## NiSi (space group Pnma)
PBEsol on rescaled r²SCAN geometries results
remark: not checked against measurements
bulk ballistic conductance per area at 300 K (along [001]): 0.511 ×10¹⁵ S/m²

## single-atom Re on a free-standing graphene monolayer with a 4-atom vacancy (central C + 3 first neighbours)
RPBE on r²SCAN+rVV10 geometries results
remark: the same calculation in r2SCAN+rVV10 missed its lab check
energy relative to an adatom on the pristine sheet (at its deepest site): -5.31 eV

## hydroxylated β-Ga₂O₃(010) with a terminal-OH coverage of 5.8 per nm² and a bridging-OH coverage of 5.8 per nm², reaction O-H* + AlMe2(OiPr) → O-AlMe(OiPr)* + CH4 (first ligand exchange), 1.37 nm² cell
RPBE//r²SCAN+rVV10 results
remark: not checked against measurements
adsorption energy before reaction (negative if bound): -0.46 eV
reaction energy (from the separated reactants to the separated products): -2.17 eV
reaction energy (from the separated reactants to the separated products, at the best site found): -2.20 eV
reaction energy (from the separated reactants to the adsorbed products, before desorption): -2.02 eV
desorption energy of the gaseous product: -0.15 eV

## hydroxylated α-Al₂O₃(0001) surface (15.3 bridging OH nm⁻²), reaction O-H* + Mo(NtBu)2(NMe2)2 → O-Mo(NtBu)2(NMe2)* + HNMe2 (first ligand exchange), 1.37 nm² cell
r²SCAN+rVV10 results
remark: not checked against measurements; includes a rearrangement after desorption; other bonds change too
desorption energy of the gaseous product: -0.77 eV

## O interstitial in low-density amorphous InGaZnO₄ (5.24 g/cm³), at a site where it rests at charge 0 as a peroxide ion, with O bonded to In at 2.18 Å, In at 2.21 Å, and O bonded to Ga at 1.96 Å, In at 2.22 Å
HSE06 (relaxed in HSE06) results
remark: a learned potential made the glass; not checked against measurements, and a related check on crystals missed; the RPA puts such levels lower in energy; one site in one model
transition level below conduction band (0/-2): 1.38 eV

## amorphous 3:1:2 indium-gallium-zinc oxide, 10 non-hydroxyl O atoms (those within 4 Å of the defect) at interstitial H (charge +1; as a hydroxyl; nearest metals In at 2.6 Å, In at 2.7 Å, In at 2.8 Å, Ga at 2.8 Å and In at 2.9 Å)
r2SCAN results
remark: not checked against measurements; a learned potential made the glass; without the cell's charged background, about 0.2 eV higher per unit of positive charge
mean initial-state O 1s binding-energy shift (relative to the same atoms without the defect): 0.08 eV

## amorphous HfO2 with 6.7 F per nm², reaction Hf(HCOO)* + 3 F* → Hf vacancy + HfF3(HCOO)(g) at a top Hf atom (originally bonded to 5 F and 1 O), 1.19 nm² cell
ωB97M-V//r²SCAN+rVV10 results
remark: not checked against measurements; one patch of a glass that a learned potential made; the surface is metastable, as it has a lower form
desorption energy of the etch product: 4.84 eV

## amorphous In-Ga-Zn oxide (In:Ga:Zn = 5:1:3), Zn atom (with a share of the trapped electrons; neighbours O at 2.03, 2.03 and 2.07 Å; nearest metal In at 2.62 Å; 2.39 Å from the defect) at interstitial H (charge -1; as a hydroxyl; nearest metals Zn at 2.4 Å, In at 2.6 Å, Zn at 2.6 Å, In at 2.7 Å and Zn at 2.9 Å)
r2SCAN results
remark: such values missed their lab check; a learned potential made the glass; it may ionize in a larger cell; metals trap two of the electrons, and in HSE06 such forms are almost never as stable as charge +1; includes a lasting rearrangement of the glass
quadrupole coupling C_Q of ⁶⁷Zn: 22.3 MHz
field-gradient asymmetry η: 0.35